- AuHg3SO (Pmm2): PBE+D3(BJ) (remark: doubtful: the cell and its end members may not have kept one structure) energy of mixing ΔE_mix (reference states: AuHg3O2 and AuHg3S2, both in space group Pmma) 11.12 meV/atom